- CrFeKF6 in C2/c, No. 15: r2SCAN+U heat of formation -2.9 eV per atom